Simulation summary

Q: What does r2SCAN give for Al2OsFe5 (No. 132)?
A: The calculated electronic band gap is 0.00 eV.